First-principles data

Task: estimate the DFT-r2SCAN result for the I2 stacking fault on (0001) in Ti (space group P63/mmc) (under 2% compressive biaxial strain in the plane) (remark: rough).
Answer: expansion normal to the fault plane 0.07 Å